DFT results

a shorted capacitor of polar (Pca21) ZrO2 (001) between Ti-ended TiN(111) electrodes, 8 cation planes thick, rock-salt TiN strained to fit the film, abrupt single-domain model, polarization counted from cubic fluorite, with 1/2 O added and 1/2 H added for each outermost cation at its top interface, polarized toward the top interface by r²SCAN+rVV10 (remark: not checked against measurements) → out-of-plane electric field in the film (negative if it opposes the polarization) -1.1 MV/cm
ferroelectric Pca2_1 ZrO2(001) film sandwiched between Mo(110) electrodes under short-circuit conditions, 10 cation planes thick, bcc Mo strained to fit the film, abrupt single-domain model, polarization counted from cubic fluorite by TASK on r²SCAN+rVV10 geometries (remark: not checked against measurements) → out-of-plane electric field in the film (negative if it opposes the polarization) -0.1 MV/cm
RuO2/o-Hf0.5Zr0.5O2/RuO2 stack in short circuit ((001)-oriented Pca2_1 film, O-terminated (100) electrodes), 8 cation planes thick, ordered alloy, rutile RuO2 strained to fit the film, abrupt single-domain model, polarization counted from cubic fluorite, with 1/2 O removed for each outermost cation at its top interface, polarized away from the top interface by LDA on r²SCAN+rVV10 geometries (remark: not checked against measurements; sensitive to spin) → out-of-plane electric field in the film (negative if it opposes the polarization) -2.1 MV/cm
a shorted capacitor of polar (Pca21) HfO2 (001) between W(110) electrodes, 8 cation planes thick, bcc W strained to fit the film, abrupt single-domain model, polarization counted from cubic fluorite, with 1/2 O removed for each outermost cation at its top interface, polarized away from the top interface by r²SCAN+rVV10 (remark: not checked against measurements) → out-of-plane electric field in the film (negative if it opposes the polarization) 3.1 MV/cm
shorted PbTiO3 FeCAP (P4mm phase, (001) orientation) with RuO2-terminated SrRuO3(001) on both sides, 17 cation planes thick, ending in PbO, cubic perovskite SrRuO3 strained to fit the film, abrupt single-domain model, with Ca in place of all the outermost cations at its top interface, polarized away from the top interface by r²SCAN+rVV10 (remark: not checked against measurements; sensitive to spin; a band edge is near the Fermi level in r2SCAN+rVV10, so carriers may spill into the film) → out-of-plane electric field in the film (negative if it opposes the polarization) -4.4 MV/cm
ferroelectric Pca2_1 Hf0.5Zr0.5O2(111) film sandwiched between Ru(0001) electrodes under short-circuit conditions, 6 cation planes thick, ordered alloy, hcp Ru strained to fit the film, abrupt single-domain model, polarization counted from cubic fluorite, with Zr in place of all the outermost cations at its top interface, polarized away from the top interface by r²SCAN+rVV10 (remark: not checked against measurements) → out-of-plane electric field in the film (negative if it opposes the polarization) 1.3 MV/cm
ferroelectric t-BaTiO3(001) (P4mm) between (001)-oriented platinum plates with no voltage across them, 17 cation planes thick, ending in BaO, fcc Pt strained to fit the film, abrupt single-domain model, with Ca in place of all the outermost cations at its top interface, polarized away from the top interface, reached by spontaneous reversal from the opposite polarity by PBEsol on r²SCAN+rVV10 geometries (remark: not checked against measurements) → out-of-plane electric field in the film (negative if it opposes the polarization) 0.6 MV/cm
Cu(111)/w-Al0.86B0.14N(0001)/Cu(111) capacitor in short circuit, 8 cation planes thick, ordered alloy with zigzag chains of the rarer cation, fcc Cu strained to fit the film, abrupt single-domain model by RPBE on r²SCAN+rVV10 geometries (remark: not checked against measurements; the electrode is strained by up to 6.1%) → out-of-plane electric field in the film (negative if it opposes the polarization) -3.3 MV/cm
short-circuited RuAl(110)/Hf0.5Zr0.5O2(001)/RuAl(110) capacitor with a ferroelectric Pca2_1 film, 8 cation planes thick, ordered alloy, CsCl-type RuAl strained to fit the film, abrupt single-domain model, polarization counted from cubic fluorite, with 1/2 O removed for each outermost cation at its top interface, polarized away from the top interface by r²SCAN+rVV10 (remark: not checked against measurements) → out-of-plane electric field in the film (negative if it opposes the polarization) 2.0 MV/cm
a shorted capacitor of wurtzite Al0.67Sc0.33N (0001) between Ti-ended TiN(111) electrodes, 8 cation planes thick, ordered alloy with zigzag chains of the rarer cation, rock-salt TiN strained to fit the film, abrupt single-domain model, with Al in place of all the outermost cations at its top interface, polarized toward the top interface by TASK on r²SCAN+rVV10 geometries (remark: not checked against measurements; the electrode is strained by up to 5.6%) → out-of-plane electric field in the film (negative if it opposes the polarization) 7.1 MV/cm
a shorted capacitor of polar (Pca21) HfO2 (001) between Mo(110) electrodes, 8 cation planes thick, bcc Mo strained to fit the film, abrupt single-domain model, polarization counted from cubic fluorite by PBEsol on r²SCAN+rVV10 geometries (remark: not checked against measurements) → out-of-plane electric field in the film (negative if it opposes the polarization) 2.4 MV/cm
short-circuited Ir(111)/Hf0.5Zr0.5O2(111)/Ir(111) capacitor with the film in the ferroelectric Pca2_1 phase, 6 cation planes thick, ordered alloy, fcc Ir strained to fit the film, abrupt single-domain model, polarization counted from cubic fluorite, with 1/2 O removed and 1/2 N added for each outermost cation at its top interface, polarized toward the top interface by r²SCAN+rVV10 (remark: not checked against measurements) → out-of-plane electric field in the film (negative if it opposes the polarization) -2.4 MV/cm
shorted thin-film capacitor of wurtzite-structured Zn0.67Mg0.33O(0001) with Ti-terminated TiC(111) as top and bottom electrodes, 8 cation planes thick, ordered alloy with zigzag chains of the rarer cation, rock-salt TiC strained to fit the film, single domain by RPBE on r²SCAN+rVV10 geometries (remark: not checked against measurements; the electrode is strained by up to 6.1%; an interface reacted; carriers spilled into the film in r2SCAN+rVV10, so barriers and fields reflect a pinned band edge, not the interface) → out-of-plane electric field in the film (negative if it opposes the polarization) 5.9 MV/cm
a shorted capacitor of polar (Pca21) ZrO2 (001) between Cu(111) electrodes, 8 cation planes thick, fcc Cu strained to fit the film, abrupt single-domain model, polarization counted from cubic fluorite by LDA on r²SCAN+rVV10 geometries (remark: not checked against measurements) → out-of-plane electric field in the film (negative if it opposes the polarization) 3.7 MV/cm
ferroelectric t-PbZr0.5Ti0.5O3(001) (P4mm) between (001)-oriented vanadium plates with no voltage across them, 16 cation planes thick, ending in (Zr,Ti)O2 below and PbO above, ordered alloy, bcc V strained to fit the film, single domain, polarized toward the top interface by PBEsol on r²SCAN+rVV10 geometries (remark: not checked against measurements; the electrode is strained by up to 5.3%; a band edge is near the Fermi level in r2SCAN+rVV10, so carriers may spill into the film) → out-of-plane electric field in the film (negative if it opposes the polarization) 1.4 MV/cm
short-circuited Pt(111)/Hf0.5Zr0.5O2(111)/Pt(111) capacitor with the film in the ferroelectric Pca2_1 phase, 6 cation planes thick, ordered alloy, fcc Pt strained to fit the film, abrupt single-domain model, polarization counted from cubic fluorite, with Y in place of all the outermost cations and 1/2 O removed for each outermost cation at its top interface, polarized away from the top interface by PBEsol on r²SCAN+rVV10 geometries (remark: not checked against measurements) → out-of-plane electric field in the film (negative if it opposes the polarization) -6.0 MV/cm
a shorted capacitor of polar (Pca21) Hf0.5Zr0.5O2 (001) between ZrN(001) electrodes, 8 cation planes thick, ordered alloy, rock-salt ZrN strained to fit the film, abrupt single-domain model, polarization counted from cubic fluorite by RPBE on r²SCAN+rVV10 geometries (remark: not checked against measurements) → out-of-plane electric field in the film (negative if it opposes the polarization) -0.2 MV/cm
ferroelectric Pca2_1 HfO2(001) film sandwiched between Ta(110) electrodes under short-circuit conditions, 8 cation planes thick, bcc Ta strained to fit the film, abrupt single-domain model, polarization counted from cubic fluorite by RPBE on r²SCAN+rVV10 geometries (remark: not checked against measurements) → out-of-plane electric field in the film (negative if it opposes the polarization) 3.9 MV/cm
shorted capacitor of wurtzite Al0.67Sc0.33N (0001) on Mo(110) and under Ti-ended TiN(111), 8 cation planes thick, ordered alloy with zigzag chains of the rarer cation, bcc Mo and rock-salt TiN strained to fit the film, abrupt single-domain model, polarized toward the top interface by LDA on r²SCAN+rVV10 geometries (remark: not checked against measurements; the top electrode is strained by up to 5.6%) → out-of-plane electric field in the film (negative if it opposes the polarization) 3.4 MV/cm
TiN/o-HfO2/TiN stack in short circuit ((001)-oriented Pca2_1 film, Ti-terminated (111) electrodes), 8 cation planes thick, rock-salt TiN strained to fit the film, abrupt single-domain model, polarization counted from cubic fluorite, with 1/2 O added for each outermost cation at its top interface, polarized toward the top interface by PBEsol on r²SCAN+rVV10 geometries (remark: not checked against measurements) → out-of-plane electric field in the film (negative if it opposes the polarization) -0.7 MV/cm
a shorted capacitor of wurtzite AlN (0001) between Ti-ended TiN(111) electrodes, 8 cation planes thick, rock-salt TiN strained to fit the film, abrupt single-domain model, with 1 N added for each outermost cation at its top interface, polarized toward the top interface by r²SCAN+rVV10 (remark: not checked against measurements) → out-of-plane electric field in the film (negative if it opposes the polarization) 5.2 MV/cm
Ir(111)/w-Al0.86B0.14N(0001)/Ir(111) capacitor in short circuit, 8 cation planes thick, ordered alloy with zigzag chains of the rarer cation, fcc Ir strained to fit the film, abrupt single-domain model by RPBE on r²SCAN+rVV10 geometries (remark: not checked against measurements) → out-of-plane electric field in the film (negative if it opposes the polarization) -3.6 MV/cm
short-circuited Rh(111)/Hf0.5Zr0.5O2(111)/Rh(111) capacitor with the film in the ferroelectric Pca2_1 phase, 6 cation planes thick, ordered alloy, fcc Rh strained to fit the film, abrupt single-domain model, polarization counted from cubic fluorite, with 1/2 H added for each outermost cation at its top interface, polarized toward the top interface by r²SCAN+rVV10 (remark: not checked against measurements) → out-of-plane electric field in the film (negative if it opposes the polarization) 0.7 MV/cm
Pt(111)/w-AlN(0001)/Pt(111) capacitor in short circuit, 8 cation planes thick, fcc Pt strained to fit the film, abrupt single-domain model, with 1/3 H added for each outermost cation at its top interface, polarized away from the top interface by LDA on r²SCAN+rVV10 geometries (remark: not checked against measurements; an electrode reconstructed) → out-of-plane electric field in the film (negative if it opposes the polarization) 0.3 MV/cm
ferroelectric Pca2_1 Hf0.5Zr0.5O2(001) film sandwiched between W(110) electrodes under short-circuit conditions, 8 cation planes thick, ordered alloy, bcc W strained to fit the film, abrupt single-domain model, polarization counted from cubic fluorite, with 1/6 O removed for each outermost cation at its top interface, polarized toward the top interface by LDA on r²SCAN+rVV10 geometries (remark: not checked against measurements) → out-of-plane electric field in the film (negative if it opposes the polarization) 1.7 MV/cm
WN/o-HfO2/WN stack in short circuit ((001)-oriented Pca2_1 film, W-terminated (0001) electrodes), 8 cation planes thick, NiAs-type WN strained to fit the film, abrupt single-domain model, polarization counted from cubic fluorite by LDA on r²SCAN+rVV10 geometries (remark: not checked against measurements; the electrode is strained by up to 6.7%) → out-of-plane electric field in the film (negative if it opposes the polarization) 2.7 MV/cm
Mo(110)/w-Al0.67Sc0.33N(0001)/Mo(110) capacitor in short circuit, 8 cation planes thick, ordered alloy with zigzag chains of the rarer cation, bcc Mo strained to fit the film, single domain, with Mg in place of all the outermost cations at its top interface, polarized toward the top interface by r²SCAN+rVV10 (remark: not checked against measurements; an interface reacted) → out-of-plane electric field in the film (negative if it opposes the polarization) 1.1 MV/cm
a shorted capacitor of polar (Pca21) Hf0.5Zr0.5O2 (001) between Ti-ended TiN(111) electrodes, 8 cation planes thick, ordered alloy, rock-salt TiN strained to fit the film, abrupt single-domain model, polarization counted from cubic fluorite, with Ru in place of the metal of the electrode's first plane at its top interface, polarized away from the top interface by RPBE on r²SCAN+rVV10 geometries (remark: not checked against measurements; the film became distorted at an interface) → out-of-plane electric field in the film (negative if it opposes the polarization) -5.1 MV/cm
a shorted capacitor of polar (Pca21) ZrO2 (001) between B-ended TiB2(0001) electrodes, 8 cation planes thick, AlB2-type TiB2 strained to fit the film, abrupt single-domain model, polarization counted from cubic fluorite by r²SCAN+rVV10 (remark: not checked against measurements) → out-of-plane electric field in the film (negative if it opposes the polarization) 3.8 MV/cm
ferroelectric Pca2_1 Hf0.5Zr0.5O2(001) film sandwiched between Mo(110) electrodes under short-circuit conditions, 8 cation planes thick, ordered alloy, bcc Mo strained to fit the film, abrupt single-domain model, polarization counted from cubic fluorite, with Ti in place of all the outermost cations at its top interface, polarized toward the top interface by PBEsol on r²SCAN+rVV10 geometries (remark: not checked against measurements) → out-of-plane electric field in the film (negative if it opposes the polarization) 2.8 MV/cm
ferroelectric t-KNbO3(001) (P4mm) between (001)-oriented iridium plates with no voltage across them, 16 cation planes thick, ending in NbO2 below and KO above, fcc Ir strained to fit the film, abrupt single-domain model, polarized toward the top interface by RPBE on r²SCAN+rVV10 geometries (remark: not checked against measurements; sensitive to the k-mesh; a band edge is near the Fermi level in r2SCAN+rVV10, so carriers may spill into the film) → out-of-plane electric field in the film (negative if it opposes the polarization) -0.8 MV/cm
ferroelectric t-PbZr0.5Ti0.5O3(001) (P4mm) between (001)-oriented nickel plates with no voltage across them, 16 cation planes thick, ending in (Zr,Ti)O2 below and PbO above, ordered alloy, fcc Ni strained to fit the film, single domain, polarized toward the top interface by LDA on r²SCAN+rVV10 geometries (remark: not checked against measurements) → out-of-plane electric field in the film (negative if it opposes the polarization) -1.3 MV/cm